compound	system	functional	remark	base-10 logarithm of the TiN(100)-to-Al₂O₃ uptake rate ratio at 250 °C	base-10 logarithm of the TiN(100)-to-Al₂O₃ uptake rate ratio at 350 °C
bare TiN(100) versus amorphous Al2O3 with 7.2 OH per nm²	initial uptake of bis(cyclopentadienyl)dihydridomolybdenum with no inhibitor, precursor at 10 Pa	transition-state theory on optB88-vdW//r2SCAN+rVV10 (no better than guessing on published processes)	r2SCAN+rVV10 missed its lab check on sticking probabilities; first steps on ideal surfaces, not a film's selectivity; one patch of a glass that a learned potential made; the slab has a lower form; this approach missed its lab check on selectivity; uptake on TiN(100) may be too high	7.7	7.0